formula	symmetry	functional	remark	maximum magnetic moment on an individual atom [μ_B]	saturation magnetic polarisation J_s [T]	absolute value of the spin polarization at E_F [%]	E(lowest non-FM order) − E(FM) [meV per magnetic atom]
CrP	Pnma	r2SCAN meta-GGA	-	2.33	0.00	0.00	-72.8
HfZr2Mn8Al	Cm	r2SCAN meta-GGA	the magnetic order is undecided	3.87	0.00	0.00	-157